| compound | space group | system | method | remark | result |
|---|---|---|---|---|---|
| polar orthorhombic (Pca21) HfO₂ | - | (011) orientation, +3% biaxial strain, uniform P reversal, +P → tetragonal → -P | r2SCAN meta-GGA | not checked against measurements; the tetragonal structure is distorted | switching barrier 55.5 meV per formula unit; spontaneous polarization (half the charge switched along c) 40.3 μC/cm² |
| perovskite cell of 8 SrTiO₃ units with co-substitution of 1 Sr by La and 1 Ti by Al | - | single SQS, zero stress, space group P1, pseudocubic axes with a ≤ b ≤ c | DFT-LDA | not checked against measurements; the cell is polar, so this may be a frozen ferroelectric's response; omits the quantum motion that keeps real SrTiO3 non-polar; includes local shifts around the defects | ionic polarization from formal charges 1.5 μC/cm² |
| (101) surface of α-cristobalite SiO₂ with a single-silanol density of 4.9 nm⁻² | - | etch step (*NH)2(*O)SiF + HF(g) → (*NH)2SiF2 + *OH (HF breaking the Si-O back bond; NH in place of two of the site's O neighbours), A_cell = 1.63 nm² | r2SCAN+rVV10 | - | length of the new Si-F bond in the product 1.59 Å; length of the new O-H bond in the product 0.97 Å |
| the reaction Ir(CO)4* → Ir(CO)3* + CO* on Ir(111) | - | - | r2SCAN+rVV10//rev-vdW-DF2 | this method puts whole depositions too far uphill; a ligand is bound by another atom than usual | reaction energy (each species adsorbed separately) -0.66 eV |
| parallel bilayer of boron phosphide on MoS2 in AbA Bc stacking | - | stacking listed bottom to top, anions in uppercase, layers strained to a common in-plane lattice constant | rev-vdW-DF2 | not checked against measurements | valence band maximum relative to the vacuum above -5.297 eV; conduction band minimum relative to the vacuum above -4.470 eV |
| amorphous mixed oxide of indium, gallium and zinc in the atomic proportions 2:3:1 | - | O atom (bonded to 2 In and 1 Ga; to 3 In and 1 Ga without the defect; 1.75 Å from the defect) at an O vacancy (charge +2; the missing O was bonded to 1 In and 2 Ga; nearest metals Ga at 2.2 Å, In at 2.3 Å, Ga at 2.4 Å, Ga at 3.4 Å and Zn at 3.5 Å) | r2SCAN meta-GGA | such values missed their lab check; a learned potential made the glass | quadrupole coupling C_Q of ¹⁷O 5.23 MHz; field-gradient asymmetry η 0.72 |
| Ti-substituted SrTiO₃ perovskite (1 Ti replacing Sr, 1 Sr vacancy, 8-f.u. cell) | - | lowest-energy config. found, stress σ = 0, s.g. P1 | DD-PBE0 on r2SCAN+rVV10 geometries | not checked against measurements; functionals give different space groups | theoretical band gap 3.6 eV |
| N_O in amorphous In-Ga-Zn-O (In:Ga:Zn = 2:2:1) | - | on O site, pre-defect bond distances to Ga/In/In = 1.86/2.09/2.23 Å | HISS | a learned potential made the glass; not checked against measurements, and a related check on crystals missed; a single hole may be bound too weakly; one site in one model; includes a lasting rearrangement of the glass | transition level below conduction band (+1/0) 1.77 eV; transition level above valence band (+1/0) 1.88 eV |
| e + GeCl₂Br₂ → Cl + GeClBr₂+ + 2e (dissociative ionization, gas phase) | - | - | CCSD(T)//ωB97X-D3(BJ) | not checked against measurements | thermochemical threshold energy at 0 K 11.91 eV |
| molecule of N₂ occupying an interstice in an amorphous oxide of Ga and Zn in the atomic ratio 2:1 | - | q = 0, N₂ molecule with no N–metal bonds | r2SCAN meta-GGA | a learned potential made the glass | N-N bond length 1.093 Å; highest harmonic wavenumber of the defect's atoms, with the host held 2412 cm-1; mean Bader charge of that N -0.03 e |
| pristine am-InGaZnO₄ surface | - | C atom (bonded to F and 2 C, and to Zn of the surface) of intact adsorbed hexafluorobutadiene, coverage = 0.86/nm2 | HSE06 ΔSCF on r2SCAN+rVV10 geometries | not checked against measurements; one small patch, and a learned potential made the glass; a bond of the surface opens | core-level C 1s binding-energy shift (relative to C bonded to 2 C and F in gaseous C4F6) -2.10 eV |
| pristine NiSi(010) in the Pnma setting with b as the smallest lattice parameter | - | N atom (in C6H18N3Si; bonded to 2 C and Si, and to Si of the surface) of reacted SiH(NMe2)3 (split into C6H18N3Si (on Si) and H (on Ni)), coverage = 0.89/nm2 | r2SCAN on r2SCAN+rVV10 geometries | the thin slab distorts; the surface is metastable, as it has a lower form; other products may be lower | Bader charge of N (ground state) -1.61 e; Bader charge of N (with the core hole, counting its charge) -1.39 e; adsorbate's gain of Bader electrons with the core hole (which overstates the charge transfer) 0.61 |
| hexagonal cadmium sulphide | - | B_S center, μ_i = μ_i(pure element) for every species | HSE06 hybrid DFT | not checked against measurements | formation energy with Fermi level in mid gap 5.05 eV; most stable charge with Fermi level in mid gap 1 e; formation energy with Fermi level at valence band top (charge +3) 1.89 eV; formation energy with Fermi level at valence band top (charge +1) 3.94 eV; formation energy with Fermi level at valence band top (charge -1) 7.75 eV |
| Si3N4 on Si(001) | - | Si atom (bonded to 4 N at 1.66 to 1.78 Å; 3.4 Å into the amorphous Si3N4 from the interface) in a stack | HSE06 ΔSCF | atoms' shifts narrowly missed their lab check; one small model of the interface; the frozen core made Si's shifts 12% too large in test molecules; includes this model's interface dipole | core-level Si 2p binding-energy shift (relative to the mean line inside the Si) 2.11 eV |
| adsorbed layer of N atoms on Co/Si-terminated CoSi₂(110) | - | slab cell with a surface area of 1.21 nm² | rev-vdW-DF2 | the surface itself rearranges; lies above a mixture of thinner and denser layers in rev-vdW-DF2 | work function (7.4 per nm²) 6.28 eV; mean Bader charge per adsorbate (7.4 per nm²) -1.99 e |
| indium(III) arsenide | - | Hᵢ center, defect charge +1, carrier-phonon scattering not included | r2SCAN + T-matrix and Boltzmann transport | this method missed its lab check on dopants that give free carriers; the defect's scattering is probably a little low; the host's gap nearly or wholly closes in this functional; rough, as an atom is too loosely held to be harmonic | lattice thermal conductivity at 300 K (1e17 defects/cm³) 24.1 W/(m K); lattice thermal conductivity at 300 K (1e18 defects/cm³) 23.6 W/(m K); lattice thermal conductivity at 300 K (1e19 defects/cm³) 20.3 W/(m K); lattice thermal conductivity at 300 K (1e20 defects/cm³) 12.4 W/(m K); lattice thermal conductivity at 300 K (1e21 defects/cm³) 5.54 W/(m K) |
| amorphous MoO₃ with an OH density of 4.1 nm⁻², as a model of native Mo oxide | - | reaction MoCl5 → MoCl4* + Cl* at a full inhibitor layer of ethanol (bound by EtOH + OH* → C2H5O* + H2O; 3.4 per nm²), less one molecule per cell,, lateral cell area 1.46 nm², under 10 Pa of gas | transition-state theory on HSE06-D3(BJ)//r2SCAN+rVV10 | not checked against measurements; from a constrained structure, not a true saddle; one patch of a glass that a learned potential made; the top may be a constrained point on the way into the layer; with estimated vibrations | log10 of the rate constant of the reaction from the adsorbed state in s⁻¹ (400 °C) 9.0 |
| amorphous In-Ga-Zn oxide (In:Ga:Zn = 5:1:3) | - | Zn atom (bonded to 4 O at 1.89 to 2.00 Å), defect-free, quenched sample 2 | LAK on r2SCAN geometries | such values missed their lab check; a learned potential made the glass | quadrupole coupling C_Q of ⁶⁷Zn 21.4 MHz |
| bare Mo(110) surface | - | reaction Mo(PhEt)2 → C16H19Mo* + H* (by C-H scission; Mo(PhEt)2 = bis(ethylbenzene)molybdenum) at a full inhibitor layer of trimethoxy(propyl)silane (bound by Si(nPr)(OMe)3 → SiC5H13O2* + CH2O* + ½ H2; 2.0 per nm²), lateral cell area 1.54 nm², under 10 Pa of gas | transition-state theory on optB88-vdW//r2SCAN+rVV10 | not checked against measurements; an unconfirmed saddle; assumes that the H is carried off; with estimated vibrations | log10 of the net rate per site in s⁻¹, ignoring competing reactions (150 °C) -4.2; log10 of the net rate per site in s⁻¹, ignoring competing reactions (250 °C) -3.8; log10 of the net rate per site in s⁻¹, ignoring competing reactions (350 °C) -3.5 |
| gaseous TMCTS | - | name: 2,4,6,8-tetramethylcyclotetrasiloxane | binary-encounter-Bethe (BEB) theory on Hartree-Fock orbitals with an ωB97M-V threshold | not checked against measurements | total electron-impact ionization cross section at 12 eV 0.222 Å²; total electron-impact ionization cross section at 15 eV 1.68 Å²; total electron-impact ionization cross section at 20 eV 7.55 Å²; total electron-impact ionization cross section at 30 eV 16.9 Å²; total electron-impact ionization cross section at 50 eV 25.1 Å²; total electron-impact ionization cross section at 70 eV 27.3 Å² |
| single Cu adatom on monolayer h-BN | - | - | rev-vdW-DF2 | the same calculation in r2SCAN+rVV10 missed its lab check on barriers | hopping diffusion barrier in the easiest direction 0.093 eV |
| zirconium monocarbide | Fm3̄m | cleavage on the (211) plane, a cut that shares one atomic plane's atoms between the two sides, with C outermost on one side and Zr on the other | r2SCAN meta-GGA | r2SCAN probably overstates the clean faces' magnetism; this cut was chosen for its relaxed work, and a flat one may break fewer bonds | largest atomic magnetic moment (at a rigid opening of 1.4 Å) 0.49 μB; largest atomic magnetic moment (at a rigid opening of 1.9 Å) 0.20 μB; largest atomic magnetic moment (at a rigid opening of 2.6 Å) 0.77 μB; largest atomic magnetic moment (at a rigid opening of 3.6 Å) 0.90 μB; largest atomic magnetic moment (rigidly separated, far apart) 0.98 μB |
| amorphous mixed oxide of indium, gallium and zinc in the atomic proportions 1:4:1 | - | Ga atom (bonded to 4 O and 1 H; to 4 O without the defect; 2.19 Å from the defect) at interstitial H (charge -1; as H on metal; nearest metals Ga at 1.6 Å, Ga at 2.2 Å, Ga at 3.2 Å, Ga at 3.3 Å and In at 3.4 Å) | r2SCAN meta-GGA | not checked against measurements; a learned potential made the glass; usually not the lowest form at this charge; includes a lasting rearrangement of the glass; without the cell's charged background, about 0.2 eV higher per unit of positive charge; with the core hole its sign may differ | initial-state Ga 1s binding-energy shift (relative to its element's mean in the defect-free film) -0.10 eV; initial-state Ga 1s binding-energy shift (relative to the same atom without the defect) 0.21 eV |
| isolated neutral Al–Cs diatomic system | - | lowest-energy state found, classical scattering from the repulsive branch, as a function of c.m. collision energy | scalar-relativistic CCSD(T) | not checked against measurements | momentum-transfer cross section (at 100 eV) 4.60 Å²; momentum-transfer cross section (at 300 eV) 2.54 Å² |
| elementary step Ta(CH₃)₄Cl(ads) + H(ads) → Ta(CH₃)₃Cl(ads) + CH₄(ads) on the Al-terminated (110) surface of Al₃Ta | - | - | RPBE//rev-vdW-DF2 | a lower path, on which other bonds change too, may exist; a lower minimum lies just before the saddle | activation barrier from the separately adsorbed reactants 0.40 eV |
| solid Zr(C17H33N2Si2)(Me) (C17H33N2Si2 has SMILES CC(C)(C)[N-][Si](C)(C)c1cc[c-]([Si](C)(C)[N-]C(C)(C)C)c1) | - | 4 formula units per primitive cell of the P21/c molecular crystal | rev-vdW-DF2 | - | density 1.295 g/cm³; lattice constant along the unique axis 13.851 Å |
| the gas-phase dissociative ionization e⁻ + SnMeBr2 → SnBr2 + CH3⁺ + 2 e⁻ | - | - | PBE0-D3(BJ)//ωB97X-D3(BJ) | not checked against measurements | thermochemical threshold energy at 0 K 11.02 eV |
| gas-phase dissociation SnMe3Cl⁺ → SnMe3⁺ + Cl | - | - | ωB97M-V//ωB97X-D3(BJ) | not checked against measurements | dissociation energy at 0 K 1.43 eV |
| splitting of CH₃NC(CH₃)(O)NCH₃* into co-products CH₃NC(CH₃)O* and CH₃N* on the (101̄5) face of ruthenium | - | - | harmonic transition-state theory on rev-vdW-DF2 | this method missed its lab check on barriers | log10 of the forward rate constant in s⁻¹ (200 °C) 8.9; log10 of the forward rate constant in s⁻¹ (300 °C) 9.9; log10 of the forward rate constant in s⁻¹ (400 °C) 10.5; log10 of the backward rate constant in s⁻¹ (300 °C, per site at unit coverages) -5.6 |
| N adatom on Al/Ir-terminated IrAl(110) | - | - | rev-vdW-DF2 | - | shortest bond from adsorbate N to surface Al 1.85 Å; shortest bond from adsorbate N to surface Ir 2.23 Å |
| layered hexagonal Al₀.₆₇Sc₀.₃₃N, held flat, with Hf substituted on 18.8% of cation sites and 6.25% of cation sites left vacant for charge compensation | - | zero stress, one Al₂₀Sc₁₆Hf₉N₄₈ special quasirandom structure (SQS) | HSE06 on r2SCAN+rVV10 geometries | this method missed its lab check | theoretical band gap (counting any defect levels) 2.4 eV |
| orthorhombic antipolar HfO₂ (space group No. 61, Pbca) containing lanthanum on 12.5% and niobium on 12.5% of its cation sites | - | zero stress, one Hf₂₄La₄Nb₄O₆₄ special quasirandom structure (SQS) | r2SCAN meta-GGA | not checked against measurements | shortest edge of the pseudocubic cell 5.077 Å; middle edge of the pseudocubic cell 5.136 Å; longest edge of the pseudocubic cell 5.278 Å |